Simulation summary

## 2D heterostructure tin monosulfide/PbBi2Te4
r2SCAN+rVV10 with HSE06 band edges results
CBM of SnS relative to PbBi2Te4: 1.87 eV

## 2D heterostructure tin disulfide/magnesium thioaluminate
r2SCAN+rVV10 with HSE06 band edges results
CBM of SnS2 relative to MgAl2S4: -2.00 eV